Computed values

With r2SCAN+rVV10, we obtain for AgPS in Pnma a formation energy of -0.15 eV per atom.